Computed values

According to HSE06 on r2SCAN geometries, a Ga atom (bonded to 4 O at 1.81 to 1.89 Å) in a-InGaZnO4 (low density, 4.75 g/cc) (defect-free quenched configuration #6) (remark: such values missed their lab check; a learned potential made the glass) has a quadrupole coupling C_Q of ⁷¹Ga of -18.8 MHz. At the r2SCAN on r2SCAN+rVV10 geometries level, a C atom (in C6H16HfN2; bonded to 2 H, N and C; C-N 1.49 Å, C-C 1.53 Å) of the adsorbed product of the step O-H* + O-Hf(NEtMe)3* → (O)2Hf(NEtMe)2* + HNEtMe (earlier: Hf(NEtMe)4 binds at O-H and loses NEtMe as HNEtMe) on hydroxylated monoclinic HfO2(-111), with 2.3 terminal OH and 2.3 bridging OH per nm² (coverage 0.76 per nm²) (remark: the product may have lower forms) shows a Bader charge of C (ground state) of 0.29 e, a Bader charge of C (with the core hole, counting its charge) of -0.77 e and an adsorbate's gain of Bader electrons with the core hole (which overstates the charge transfer) of 0.17. At the rev-vdW-DF2 level, Al(CH3CH(CH2)CH3)2Cp adsorbed on Al-terminated RuAl(100) (remark: this method missed its lab check) shows a formation energy (against Al(CH3CH(CH2)CH3)2Cp(g)) of -1.84 eV and a formation energy (against Al(s), CH4(g) and H2(g)) of 9.05 eV. At the DFT-HSE06 level, the Si_Al defect in α-Al2O3 (minimum-energy configuration at every charge state) (remark: not checked against measurements) shows a transition level above valence band (+1/-1) of 7.07 eV, a pressure coefficient of the transition level's height above the valence band (+1/-1) of 37 meV/GPa and a pressure coefficient of the transition level's depth below the conduction band (+1/-1) of 14 meV/GPa. At the optB86b-vdW on r2SCAN geometries level, solute Mo atoms in NbC (Fm-3m) (chemical-potential range limited by precipitation of the pure elements or by vacancies forming spontaneously, without other compounds as competing phases) (remark: the same calculation in r2SCAN missed its lab check; this route is in doubt) shows an equilibrium activation energy of diffusion by Nb vacancies, from its most stable site (Nb-rich) of 8.11 eV and an equilibrium activation energy of diffusion by Nb vacancies, from its most stable site (C-rich) of 7.98 eV. According to DFT-HSE06, a-HfO2/a-Al2O3 interface with a nearby oxygen vacancy (a-HfO2 side, 0.5 Å from interface 2, local coordination 1 Al + 3 Hf, Fermi level at the valence band maximum of a-HfO2, O2 molecule reference) (remark: one site in one model; not converged with the cell's size; a lower structure may be missing; not checked against measurements) has a formation energy (charge +2) of -1.75 eV. According to PBE0-D3(BJ)//ωB97X-D3(BJ), the reaction AlCl3(C2H4)(g) + e⁻ → AlCl3⁻(g) + C2H4⁺(g) + e⁻ (remark: not checked against measurements) has a thermochemical threshold energy at 0 K of 9.37 eV. At the RPBE//rev-vdW-DF2 level, the reaction Al(hfac)(CH3)2* → Al(hfac)(CH3)* + CH3* on Rh(111) (hfac: hexafluoroacetylacetonate) (remark: this method puts whole depositions too far uphill; a bond is so stretched that an adsorbate may be little more than its pieces) shows a reaction energy (each species adsorbed separately) of -0.41 eV. At the r2SCAN+rVV10 on rescaled rev-vdW-DF2 geometries level, S in place of one Cu atom 3.5 Å below the Al-terminated θ-CuAl2(001) surface (S relaxes off the site) (remark: the same calculation in rev-vdW-DF2 missed its lab check on pure metals; a host atom moved far off its site) shows a substitution energy (S taken from gaseous H2S minus H2, Cu returned to solid Cu) of 1.72 eV. At the transition-state theory on r2SCAN+rVV10 level, one NH3 molecule in compacted amorphous SiO2 (at the migration bottleneck of one glass model, inside a ring with 10 Si and 10 O members, centred 1.52 Å from the nearest atom before gas insertion, tightest contact 1.79 Å from guest H to host O) (remark: not checked against measurements; the glass is a bond-switching model; one of the path's saddles is unconfirmed, so the barrier may be too low; a lower path may be missing; uncertain by an order of magnitude or more; a real film may be far more permeable) shows a log10 of the permeability in mol/(m s Pa) (that cell's, dilute gas, 200 °C) of -27.7, a log10 of the permeability in mol/(m s Pa) (that cell's, dilute gas, 400 °C) of -24.3 and a log10 of the permeability in mol/(m s Pa) (that cell's, dilute gas, 900 °C) of -20.7. According to ωB97M-V//ωB97X-D3(BJ), the loss of one Zn atom from Zn(SH) to give SH in the gas phase (remark: not checked against measurements) has a bond dissociation energy at 0 K of 1.21 eV. According to LAK on r2SCAN geometries, an In atom (bonded to 5 O; to 6 O without the defect; 2.55 Å from the defect) at interstitial H (charge -1; as a hydroxyl; nearest metals In at 2.6 Å, In at 2.6 Å, Ga at 2.6 Å, In at 3.0 Å and In at 3.1 Å) in amorphous In-Ga-Zn oxide (In:Ga:Zn = 2:1:1) (remark: such values missed their lab check, which had only other elements; a learned potential made the glass; it may ionize in a larger cell; metals trap two of the electrons, and in HSE06 such forms are almost never as stable as charge +1; includes a lasting rearrangement of the glass) has a quadrupole coupling C_Q of ¹¹⁵In of -195 MHz. At the RPBE//rev-vdW-DF2 level, the decomposition of CHNH* into CNH* and H* over Ni/Si-terminated NiSi(010) (lattice constants ordered b < a < c) (remark: not checked against measurements) shows a reaction energy (each species adsorbed separately) of 0.61 eV. At the DFT-r2SCAN level, a free-standing 0.48 nm diameter [2-1-10] nanowire of TaSi2 (P6222) (6 atoms per repeat, as Ta2Si4) (remark: partly reconstructed from the ideal cut) shows a mean change in bond length on relaxing from the ideal cut of -2.4 % and a largest distance between nuclei across the wire of 3.2 Å. At the r2SCAN+rVV10 level, wurtzite GaN with Zn on 33.3% of the cation sites and Nb on 16.7% of the cation sites (stress-free, one quasi-random Ga24Zn16Nb8N48 cell) shows a volume per cation site of 23.93 Å³, a c/a ratio of 1.597 and a mean internal parameter u of 0.3815. According to DFT-r2SCAN, an O atom (bonded to 3 In and 1 Zn; 3.68 Å from the defect) at an O vacancy (charge +2; the missing O was bonded to 1 In and 3 Zn; nearest metals Zn at 2.0 Å, Zn at 2.3 Å, In at 2.6 Å, Zn at 2.7 Å and Zn at 3.3 Å) in amorphous In-Zn oxide (In:Zn = 1:3) (remark: not checked against measurements; a learned potential made the glass; without the cell's charged background, about 0.2 eV higher per unit of positive charge; with the core hole its sign may differ) has an initial-state O 1s binding-energy shift (relative to its element's mean in the defect-free film) of 0.25 eV and an initial-state O 1s binding-energy shift (relative to the same atom without the defect) of -0.05 eV. According to DFT-HSE06, the Al_Si–Pt_Si complex in Si (charge 0, spin 1/2, about C1 symmetry, nucleus: Si with 4 Si at 2.34 to 2.35 Å, 6.12 Å from the atom with the most spin, mean of 2 alike) (remark: the isotropic part lacks core polarization) has a principal ²⁹Si hyperfine value (smallest in size) of -15.3 MHz, a principal ²⁹Si hyperfine value (middle in size) of -16.2 MHz and a principal ²⁹Si hyperfine value (largest in size) of -30.5 MHz. At the transition-state theory on RPBE//r2SCAN+rVV10 level, the reaction NH3(g) → NH2* + H* (dissociative adsorption; NH2 goes to the Si atom and H to the Ge atom) at neighbouring atoms of two dimers in one row (bare Si and bare Ge) on clean Si(001)-(2×1) (2.36 nm² surface cell) (remark: r2SCAN+rVV10 missed its lab check on barriers; a state with two lone dangling bonds may have a lower, spin-polarized form; the adsorbed state is at another site) shows a log10 of the rate constant of crossing the barrier in s⁻¹ (from the adsorbed state, 400 °C) of 5.0, a log10 of the rate constant of crossing the barrier in s⁻¹ (from the adsorbed state, 600 °C) of 6.7, a log10 of the rate constant of crossing the barrier in s⁻¹ (from the adsorbed state, 800 °C) of 7.8 and a log10 of the rate constant of crossing the barrier in s⁻¹ (from the adsorbed state, 1000 °C) of 8.5. At the scalar-relativistic Hartree-Fock level, the nickel–zirconium neutral-atom pair in isolation (zero of energy at infinitely separated atoms, lowest electronic state obtained) (remark: not checked against measurements) shows an interaction energy (2 Å apart) of 3.164 eV. According to LC-ωPBE-D3(BJ)/SMD//B3LYP-D4, the aqueous cleavage of the Si-Ge bond of Si(GeH3)(OH)2-GeH3 (a cluster model of SiGe) by water (helped by F⁻) (3 further explicit waters, etchant at 1 mol/L, direct path with no adduct) (remark: this method missed its lab check; ωB97M-V's barriers for Ge and SiGe are far above those from measured etch rates) has a Gibbs energy barrier at 25 °C (largest rise from the reactants or any minimum reached first) of 78.7 kJ/mol and a log10 of the Eyring rate per bond in s⁻¹ (25 °C, 1 mol/L of etchant) of -1.0. According to DFT (LDA), yttrium-doped wurtzite AlN (8.33% of cation sites) ((0001) film, +2% biaxial strain, one Al44Y4N48 SQS) (remark: not checked against measurements) has a static permittivity perpendicular to c (at fixed strain) of 9.12 and a static permittivity along c (at fixed strain) of 11.32. According to HSE06 on r2SCAN geometries, an O vacancy (charge +1) in amorphous In-Zn-O with In:Zn = 1:1 (remark: not checked against measurements; a learned potential made the glass; such forms are almost never the stable ones; most sites may ionize in a larger cell; some sites aren't minima in HSE06) has a standard deviation of the whole ESR pattern from In, Ga and H hyperfine splittings (mean over 17 sites) of 264.1 mT, a standard deviation of the whole ESR pattern from In, Ga and H hyperfine splittings (lowest of 17 sites) of 15.9 mT, a standard deviation of the whole ESR pattern from In, Ga and H hyperfine splittings (highest of 17 sites) of 549.4 mT and a scatter (1σ) of the standard deviation of the whole ESR pattern from In, Ga and H hyperfine splittings (over 17 sites) of 159.9 mT. According to optB88-vdW//rev-vdW-DF2, SiCH3 on Co/Si-terminated CoSi2(110) (remark: the same calculation in rev-vdW-DF2 missed its lab check) has a formation energy (against CH4(g), SiH4(g) and H2(g)) of -0.49 eV. According to ωB97X-D3(BJ), gaseous GeMe2Cl⁻ (singlet, anion of: chlorodimethylgermanium) has a zero-point energy of 1.973 eV.